First-principles data

Palladium substituting for indium (PdIn) in wolframite-type indium orthoniobate (1 out of 4) was studied in PBEsol+DMFT, where its largest lasting moment of a d shell in the paramagnet equals 0.732 μB and its largest instantaneous moment of a d shell equals 1.183 μB.
Cd3Zn3Te4Se2 (Cm, monoclinic) was studied in DFT-r2SCAN, where its volume equals 30 Å³/atom.
Within DFT-r2SCAN, the (110) face of SnTe3 (P4/mmm, tetragonal) (film thickness 15.7 Å) (remark: doubtful) is found to have a surface energy of 0.2 J/m2.
Within DFT-r2SCAN, the (11-20) face of Sc3S2 (R-3m, rhombohedral) (film thickness 3.6 Å) is found to have a density of states within about 0.2 eV of the Fermi level of 1.365 states/eV per atom.
The (100) face of RbMgBi (P4/nmm, tetragonal) (film thickness 7.4 Å) was studied in WC, where its electron affinity equals 3.1 eV.
InGeO3 (P-31m, trigonal) was studied in DFT-HSE06, where its formation energy equals -1.6 eV/atom.
Within DFT-r2SCAN, the (110) face of nickel tungsten oxide (NiWO4) (P2/c, monoclinic) (film thickness 7.1 Å) (remark: not the ground state) is found to have an ionization energy of 7.7 eV.
Within PET-OMAD-S (machine-learned potential), Ta2Ti2Cu3 (P3m1) is found to have a formation energy of -0.1 eV/atom.
MgZn6Ga2 (Immm, orthorhombic) was studied in DFT-HSE06, where its density of states within about 0.4 eV of the Fermi level equals 0.297 states/eV per atom.
The (100) face of CaInO2Cl (C2/m, monoclinic) (film thickness 16.2 Å) was studied in HISS, where its calculated band gap equals 4.1 eV.
Arsenic substituting for bismuth (AsBi) in Li2Ba2SbBi (P-6m2, hexagonal) (1 out of 4) was studied in DFT-r2SCAN, where its substitution energy equals -0.3 eV.
Within rev-vdW-DF2, the (10-10) face of Ru3CuAl2 (P-3m1, trigonal) (film thickness 7.3 Å) (remark: doubtful: it includes the strain energy of another functional's geometry) is found to have a surface energy of 2.3 J/m2.